{"formula": "NbPt₂Pd₆", "sg": "C2/m", "xc": "PBEsol", "Debye temperature (elastic) [K]": 336.0}
{"formula": "W5MoNi2", "sg": "P-4m2", "xc": "PBEsol", "Debye temperature (elastic) [K]": 389.3}
{"formula": "Sc₂RhPd", "sg": "Immm", "xc": "PBEsol", "Debye temperature (elastic) [K]": 286.9}
{"formula": "TaMoSi", "sg": "Ima2", "xc": "PBEsol", "Debye temperature (elastic) [K]": 436.7}
{"formula": "ordered NpAs₀.₇₅P₀.₂₅", "sg": "Im-3m", "xc": "MACE-MPA-0 (machine-learned potential)", "Debye temperature (elastic) [K]": 140.8}
{"formula": "Hf₆MnZn₅", "sg": "Immm", "xc": "SevenNet-0 (machine-learned potential)", "Debye temperature (elastic) [K]": 140.0}
{"formula": "PbGe₄", "sg": "Imm2", "xc": "PET-OMAD-S (machine-learned potential)", "Debye temperature (elastic) [K]": 230.3}
{"formula": "Rh₂AsBi", "sg": "P2₁/c", "xc": "PBEsol", "Debye temperature (elastic) [K]": 241.0}